Calculated properties

## In$_3$Ga$_2$P$_2$As$_3$ (R3m, No. 160), (11$\bar{2}$0) slab, 4.1 Å film
PBEsol results
electron affinity (EA): 3.7 eV